DFT results

Crystal & System & Theory & Remark & Isotropic ²⁹Si hyperfine coupling a [MHz] & Axial ²⁹Si hyperfine coupling b (A∥ = a + 2b) [MHz] \\
\hline
beta-silicon nitride & Mn$_{Si}$ defect, charge 0, spin 3/2, about Cs symmetry, nucleus: Si with 4 N at 1.73 to 1.75 Å, 3.1 Å from the atom with the most spin, mean of 2 alike & r2SCAN on HSE06 geometries & the isotropic part lacks core polarization & -9.21 & -0.95 \\